Simulation summary

According to LAK + defect scattering theory, a vacancy–F defect pair (V_Cu–F_i) in CuAl2 [I4/mcm] (remark: not checked against measurements; only metastable, as the same atoms are lower as a pair) has a Δρ_0,avg/c in the dilute limit of 8.27 μΩ cm per at.%.
At the r2SCAN meta-GGA level, interstitial H (charge +1) in a-GaZnO (Ga:Zn = 1:2) (remark: not checked against measurements; a learned potential made the glass; without the cell's charged background, about 0.2 eV higher per unit of positive charge; with the core hole its sign may differ; most sites include a lasting rearrangement of the glass) shows an average over 27 defect sites of the mean initial-state O 1s core-level binding-energy shift of non-hydroxyl O atoms within 4 Å of the defect, relative to the same atoms without the defect of 0.09 eV, a lowest of 27 per-site averages of the initial-state O 1s XPS binding energy shift for non-hydroxyl oxygen within 4 Å of the defect, with respect to the same atoms in its absence of -0.04 eV and a ΔBE(O 1s) (initial state, with defect minus without for the same atoms, mean over non-OH O at r ≤ 4 Å from the defect, max over 27 sites) of 0.21 eV.
According to RPBE//r²SCAN+rVV10, the etch step *La + *OH + HBr(g) → *La-Br + H2O(g) (HBr turning OH into H2O; once the site has reacted with 1 HBr) on bare hexagonal La2O3(0001) (1.20 nm² cell) (remark: not checked against measurements; other bonds change too) has a rxn energy (sep. reactants → sep. products, best site found) of -0.43 eV.
According to rev-vdW-DF2, the band of the Ru-O stretch of O bonded to Ru (one mode per cell) at the reacting site after the step RuO4 → RuO3* + O* on bare Pt(111) surface (slab model with a cell area of 1.1 nm²) (remark: the product may have lower forms) has an average length of the stretching bonds of 1.685 Å.
At the ωB97X-D3(BJ) level, Al(CH3)2Cl + CH3SH → Al(CH3S)(CH3)Cl + CH4 (gas-phase protonolysis) shows a ΔS‡(298 K, 1 bar) relative to separated reactants on the singlet surface of -173.5 J/(mol K) and a change in zero-point energy on going from the free reactants to the singlet transition state of 1.0 kJ mol⁻¹.
According to r2SCAN meta-GGA, an O atom (bonded to 1 Ga and 3 Zn; 3.02 Å from the defect) at an O vacancy holding one H (charge -1; as H on metal; the missing O was bonded to 2 In, 1 Ga and 1 Zn; nearest metals In at 2.0 Å, In at 2.2 Å, Zn at 2.5 Å, Ga at 3.0 Å and Zn at 3.1 Å) in a-In–Ga–Zn–O with cation ratio In:Ga:Zn = 2:1:3 (remark: not checked against measurements; a learned potential made the glass; metals trap two of the electrons, and in HSE06 such forms are almost never as stable as charge +1; without the cell's charged background, about 0.2 eV higher per unit of positive charge; with the core hole its sign may differ) has an initial-state oxygen 1s core-electron binding energy minus its mean value in the film without defects of 0.17 eV and an O 1s binding energy shift without final-state effects, relative to the same atom in the absence of the defect of 0.04 eV.
According to r2SCAN meta-GGA, Nb at the coincidence interface of Cu(111) with bcc Ta(110) (one solute atom per 0.78 nm², matched at 14:10 surface cells, rotated by 10.2°, Ta strained by 3.1% and -2.7%) (remark: this method missed its lab check; an idealized interface, with no sites tried inside the Ta; the conductor would break within itself first) has a Rice-Wang change in work of separation per solute atom, solute on the Cu fracture surface (negative if embrittling) of 0.61 eV and a change in the Griffith work of interfacial separation due to the solute (solute on the Cu fracture surface) of 0.13 J/m^2.
At the HSE06 on r²SCAN geometries level, an O atom (bonded to 1 In and 2 Ga; 2.86 Å from the defect) at an O vacancy holding one H (charge +1; as H on metal; the missing O was bonded to 3 In and 1 Ga; nearest metals Ga at 1.9 Å, In at 2.3 Å, In at 2.6 Å, In at 2.7 Å and Ga at 3.6 Å) in a-InGaO (In:Ga = 1:1) (remark: such values missed their lab check; a learned potential made the glass) shows a ¹⁷O C_Q of 5.29 MHz.
According to r2SCAN meta-GGA, a Zn atom (bonded to 5 O; to 4 O without the defect; 2.50 Å from the defect) at interstitial H (charge -1; as a hydroxyl; nearest metals Zn at 2.5 Å, Zn at 2.7 Å, In at 2.7 Å, In at 3.0 Å and In at 3.0 Å) in a-InZnO (In:Zn = 2:1) (remark: such values missed their lab check; a learned potential made the glass; the structure isn't a minimum in HSE06; it may ionize in a larger cell; metals trap two of the electrons, and in HSE06 such forms are almost never as stable as charge +1; includes a lasting rearrangement of the glass) has a zinc-67 quadrupolar coupling C_Q of 21.9 MHz and an asymmetry η_Q of the quadrupole coupling tensor of 0.85.
At the r2SCAN meta-GGA level, CdSe [F-43m] (under uniaxial tension along [100], all other stress components relaxed) shows an ε_trans (⊥ load, ⊥ [010]) at ε_axial = +15% of -5.7 %, an ε_trans (⊥ load, ⊥ [010]) at ε_axial = +17.5% of -6.5 %, an ε_trans (⊥ load, ⊥ [010]) at ε_axial = +20% of -7.3 %, an ε_trans (⊥ load, ⊥ [010]) at ε_axial = +22.5% of -7.9 % and an ε_trans (⊥ load, ⊥ [010]) at ε_axial = +25% of -8.6 %.
At the r2SCAN meta-GGA level, a C–Al defect pair (C_O–Al_Zr) in monoclinic ZrO2 [P21/c] (global-minimum configuration found for each charge state) (remark: not checked against measurements) shows a charge-state +2 relaxation volume, Fermi level pinned to the valence band edge of 0.6 Å^3 and a trace of the relaxation volume tensor for q = +2, E_F at the CBM of 0.9 Å^3.
According to HSE06-D3(BJ)//r²SCAN+rVV10, the reaction O-GaMe2* + tBuOH → O-GaMe(OtBu)* + CH4 (co-reactant's ligand exchange; following O-H* + GaMe3 → O-GaMe2* + CH4; the grafted Ga is bonded to one O and one OH of the surface) on α-cristobalite SiO2(101) with 4.9 single silanols per nm² (1.63 nm² cell) (remark: r2SCAN+rVV10 missed its lab check on barriers) has an E(TS) − E(adsorbed reactants) of 1.26 eV, a transition-state energy relative to the separated reactants of 0.20 eV and a backward activation energy from the adsorbed product complex of 1.15 eV.
At the LAK on r²SCAN geometries level, an O atom (bonded to 2 Ga and 2 Zn; 3.76 Å from the defect) at interstitial H (charge +1; as a hydroxyl; nearest metals Ga at 2.2 Å, Zn at 2.4 Å, Zn at 2.4 Å, Zn at 2.5 Å and In at 2.7 Å) in melt-quenched amorphous InGaZnO4 (quench rate 3 K/ps) (remark: such values missed their lab check; a learned potential made the glass) shows a ¹⁷O C_Q of 3.64 MHz.
According to PW6B95-D3(BJ)//ωB97X-D3(BJ), the gas-phase abstraction reaction of H atoms with RuH2(PF3)4 to give RuH(PF3)4 and H2 (remark: the same calculation in ωB97M-V missed its lab check on transition metals' reaction enthalpies) has a 298 K reaction enthalpy of -119.8 kJ mol⁻¹.
At the LAK ΔSCF on r²SCAN geometries level, a Mo atom (bonded to 1 F at 2.14 Å and 9 Mo at 2.64 to 3.15 Å; bonded to the added F; in the electrode's outer plane) at interstitial F (1.7 Å into the amorphous SiO2 from the electrode's outer plane) in a stack of amorphous SiO2 between Mo(110) electrodes with 1.8 more O per nm² (remark: atoms' shifts narrowly missed their lab check; one small model of the interface; the stack has a lower, rebuilt form) shows a Mo 3d core-level shift (CLS) referenced to the same atom in the defect-free cell of 0.26 eV.
At the HSE06 on r²SCAN geometries level, an O atom (bonded to 1 In, 1 Ga and 2 Zn at 1.87 to 2.38 Å) in a-In–Ga–Zn–O with cation ratio In:Ga:Zn = 2:3:1 (no defects, quench #4) (remark: such values missed their lab check; a learned potential made the glass) shows a ¹⁷O C_Q of -2.79 MHz.
At the optB88-vdW//rev-vdW-DF2 level, the elementary step SiCl3OH* → SiCl3* + OH* on the Si-terminated tetragonal WSi2(112) slab bearing 12.9 O per nm² (periodic surface cell of 1.24 square nanometres) (remark: not checked against measurements; the surface itself rearranges; it may split as it lands; the layer rearranges into a higher form than its reference, and a lower one may exist; may include a further rebuilding of the surface) shows a ΔE_rxn (species adsorbed separately) of -0.26 eV.
According to r²SCAN+rVV10 with PBEsol's Born charges and ε∞, Pb-doped SrTiO3 perovskite (1 Pb replacing Sr per 8 f.u.) (stress-free, space group R3, pseudocubic axes a ≤ b ≤ c, single domain at 0 K and fixed strain) (remark: this method missed its lab check; a very soft mode makes the permittivity uncertain along one axis; the cell is polar, so this may be a frozen ferroelectric's response; omits the quantum motion that keeps real SrTiO3 non-polar) has a smallest eigenvalue of the static dielectric tensor of 134, an intermediate principal component of the diagonalized static dielectric tensor of 300 and a max. principal static k-value of 300.
According to transition-state theory on rev-vdW-DF2//r²SCAN+rVV10, the reaction N-H* + BCl3 → N-BCl2* + HCl (first ligand exchange) on TiN(111), with a full layer of NH in the places of the next N (0.93 nm² simulation cell) (remark: r2SCAN+rVV10 missed its lab check on barriers) has a log10 k_ads→TS (k in s⁻¹) at 300 °C of 7.5 and a log10 k_ads→TS (k in s⁻¹) at 400 °C of 8.4.
According to binary-encounter-Bethe (BEB) theory on G0W0 levels//ωB97X-D3(BJ), gaseous TaI3 (name: tantalum triiodide) (remark: not checked against measurements; a ground state's spin is unsure) has a Maxwellian electron-impact ionization rate coefficient at T_e = 2 eV of 1.5e-15 m³/s, a Maxwellian electron-impact ionization rate coefficient at T_e = 3 eV of 9.8e-15 m³/s, a Maxwellian electron-impact ionization rate coefficient at T_e = 5 eV of 5.1e-14 m³/s and a Maxwellian electron-impact ionization rate coefficient at T_e = 10 eV of 2.1e-13 m³/s.
According to HSE06//r²SCAN+rVV10, the removal of one surface atom as InCl3(g) on Cl-adsorbed InP(110) (θ = 5.4 Cl/nm², initially adsorbate-free surface) (in-plane supercell area: 1.47 nm2) (remark: not checked against measurements; a rebuilt layer, which a real surface needn't reach; an upper bound) has a lowest removal energy found among the sites, with any ligands supplied by the surface of 3.26 eV.
According to HSE06 hybrid DFT, interstitial vanadium (V, which isn't a vacancy) in zinc-blende SiGe [F-43m] (an ordered alloy, charge 0, spin 1/2, about C3v symmetry, nucleus: V with 4 Si at 2.42 to 2.53 Å and 6 Ge at 2.78 to 2.85 Å, part of the defect and with the most spin) (remark: the ground state is unsure) has a Voronoi atomic spin population ρ of 1.247 electrons, a spin-up minus spin-down s occupation in the atom's PAW sphere of 0.009 electrons, a PAW-sphere p spin population of the atom of 0.009 electrons and an atomic d spin population ρ_d (PAW sphere) of 1.152 electrons.
At the harmonic transition-state theory on rev-vdW-DF2 level, the dissociation of Ni(PF3)4* into Ni(PF3)3* and PF3* on the Ni/Si-terminated NiSi(111) surface precovered with 13.0 Si atoms per nm² (periodic surface cell of 1.54 square nanometres) (remark: this method missed its lab check on clean surfaces' barriers; the surface itself rearranges; the search may have missed a lower arrangement of the layer) shows a log10 of the reactive sticking probability at 300 °C of -6.2.
At the CCSD(T)//ωB97X-D3(BJ) level, dissociative electron ionisation of an isolated TiF4(C2H4) molecule giving neutral TiF3(C2H4), F⁺ and 2 outgoing electrons (remark: not checked against measurements; some of this molecule's thresholds have a large triples correction) shows a thermochemical onset at 0 K of 22.70 eV.